Calculated properties

r²SCAN run on ScNiZn (Cmcm) (remark: metallic, and in good metals electrons carry most of the heat) finished: electronic thermal conductivity by Wiedemann Franz at 300 K = 43 W/(m K), bulk over shear modulus = 2.21, longitudinal sound speed = 5.49 km/s, transverse sound speed = 2.92 km/s, mean sound speed = 3.26 km/s, Debye temperature = 392 K, minimum lattice thermal conductivity = 1.0 W/(m K)
r²SCAN run on Cu3Au-type NbIr₃ (remark: metallic, and in good metals electrons carry most of the heat) finished: electronic thermal conductivity by Wiedemann Franz at 300 K = 94 W/(m K), bulk over shear modulus = 1.52, longitudinal sound speed = 5.82 km/s, transverse sound speed = 3.45 km/s, mean sound speed = 3.82 km/s, Debye temperature = 463 K, minimum lattice thermal conductivity = 1.2 W/(m K)
r²SCAN run on YHfIr2 (P4/mmm) (remark: metallic, and in good metals electrons carry most of the heat) finished: electronic thermal conductivity by Wiedemann Franz at 300 K = 32 W/(m K), bulk over shear modulus = 2.87, longitudinal sound speed = 4.13 km/s, transverse sound speed = 2.01 km/s, mean sound speed = 2.26 km/s, Debye temperature = 254 K, minimum lattice thermal conductivity = 0.64 W/(m K)
r2SCAN+rVV10 run on BaLaTe₂ (R-3m) (remark: metallic, and in good metals electrons carry most of the heat) finished: electronic thermal conductivity by Wiedemann Franz at 300 K (r2SCAN) = 22 W/(m K), bulk over shear modulus = 1.89, longitudinal sound speed = 3.62 km/s, transverse sound speed = 2.02 km/s, mean sound speed = 2.25 km/s, Debye temperature = 200 K, minimum lattice thermal conductivity = 0.38 W/(m K)
r²SCAN run on Y₂Au₂In (P4/mbm) (remark: metallic, and in good metals electrons carry most of the heat) finished: electronic thermal conductivity by Wiedemann Franz at 300 K = 17 W/(m K), bulk over shear modulus = 2.51, longitudinal sound speed = 3.75 km/s, transverse sound speed = 1.91 km/s, mean sound speed = 2.14 km/s, Debye temperature = 223 K, minimum lattice thermal conductivity = 0.51 W/(m K)
r²SCAN run on MgCoRuSi (F-43m) (remark: metallic, and in good metals electrons carry most of the heat) finished: electronic thermal conductivity by Wiedemann Franz at 300 K = 170 W/(m K), bulk over shear modulus = 1.66, longitudinal sound speed = 6.56 km/s, transverse sound speed = 3.79 km/s, mean sound speed = 4.21 km/s, Debye temperature = 542 K, minimum lattice thermal conductivity = 1.5 W/(m K)
r²SCAN run on NiAuIn (Imma) (remark: metallic, and in good metals electrons carry most of the heat) finished: electronic thermal conductivity by Wiedemann Franz at 300 K (PBEsol) = 22 W/(m K), bulk over shear modulus = 2.31, longitudinal sound speed = 4.01 km/s, transverse sound speed = 2.10 km/s, mean sound speed = 2.35 km/s, Debye temperature = 265 K, minimum lattice thermal conductivity = 0.66 W/(m K)
r²SCAN run on YAuAl2 (Cmcm) (remark: metallic, and in good metals electrons carry most of the heat) finished: electronic thermal conductivity by Wiedemann Franz at 300 K = 35 W/(m K), bulk over shear modulus = 1.64, longitudinal sound speed = 5.09 km/s, transverse sound speed = 2.95 km/s, mean sound speed = 3.27 km/s, Debye temperature = 363 K, minimum lattice thermal conductivity = 0.85 W/(m K)
r²SCAN run on ZrRh₂ (P6₃/mmc) (remark: metallic, and in good metals electrons carry most of the heat) finished: electronic thermal conductivity by Wiedemann Franz at 300 K = 26 W/(m K), bulk over shear modulus = 3.49, longitudinal sound speed = 5.24 km/s, transverse sound speed = 2.39 km/s, mean sound speed = 2.69 km/s, Debye temperature = 317 K, minimum lattice thermal conductivity = 0.88 W/(m K)
r²SCAN run on V₃SiC₂ (P6₃/mmc) (remark: metallic, and in good metals electrons carry most of the heat) finished: electronic thermal conductivity by Wiedemann Franz at 300 K = 18 W/(m K), bulk over shear modulus = 1.80, longitudinal sound speed = 8.71 km/s, transverse sound speed = 4.92 km/s, mean sound speed = 5.47 km/s, Debye temperature = 745 K, minimum lattice thermal conductivity = 2.2 W/(m K)
r²SCAN run on Y₅MgAg₄ (P4/mmm) (remark: metallic, and in good metals electrons carry most of the heat) finished: electronic thermal conductivity by Wiedemann Franz at 300 K = 25 W/(m K), bulk over shear modulus = 2.32, longitudinal sound speed = 4.03 km/s, transverse sound speed = 2.11 km/s, mean sound speed = 2.36 km/s, Debye temperature = 241 K, minimum lattice thermal conductivity = 0.54 W/(m K)
r²SCAN run on Mn2GaAl (Pmmm) (remark: metallic, and in good metals electrons carry most of the heat) finished: electronic thermal conductivity by Wiedemann Franz at 300 K (PBEsol) = 46 W/(m K), bulk over shear modulus = 1.35, longitudinal sound speed = 5.73 km/s, transverse sound speed = 3.50 km/s, mean sound speed = 3.86 km/s, Debye temperature = 477 K, minimum lattice thermal conductivity = 1.2 W/(m K)
r²SCAN run on Zr6C5 (C2/m) (remark: metallic, and in good metals electrons carry most of the heat) finished: electronic thermal conductivity by Wiedemann Franz at 300 K = 36 W/(m K), bulk over shear modulus = 1.30, longitudinal sound speed = 7.79 km/s, transverse sound speed = 4.80 km/s, mean sound speed = 5.29 km/s, Debye temperature = 649 K, minimum lattice thermal conductivity = 1.6 W/(m K)
r²SCAN run on Ni6Ge2Si (P-62m) (remark: metallic, and in good metals electrons carry most of the heat) finished: electronic thermal conductivity by Wiedemann Franz at 300 K (PBEsol) = 44 W/(m K), bulk over shear modulus = 3.40, longitudinal sound speed = 5.56 km/s, transverse sound speed = 2.55 km/s, mean sound speed = 2.88 km/s, Debye temperature = 379 K, minimum lattice thermal conductivity = 1.2 W/(m K)
r²SCAN run on Fe₅B₃ (I4/mcm) (remark: metallic, and in good metals electrons carry most of the heat) finished: electronic thermal conductivity by Wiedemann Franz at 300 K (PBEsol) = 16 W/(m K), bulk over shear modulus = 1.52, longitudinal sound speed = 7.68 km/s, transverse sound speed = 4.54 km/s, mean sound speed = 5.03 km/s, Debye temperature = 722 K, minimum lattice thermal conductivity = 2.2 W/(m K)
r²SCAN run on SrPdAuSi₂ (I-4m2) (remark: metallic, and in good metals electrons carry most of the heat) finished: electronic thermal conductivity by Wiedemann Franz at 300 K = 35 W/(m K), bulk over shear modulus = 2.13, longitudinal sound speed = 4.61 km/s, transverse sound speed = 2.48 km/s, mean sound speed = 2.76 km/s, Debye temperature = 308 K, minimum lattice thermal conductivity = 0.74 W/(m K)